First-principles data

1. KCP (space group Cc): HSE06 hybrid DFT calculated band gap 3.86 eV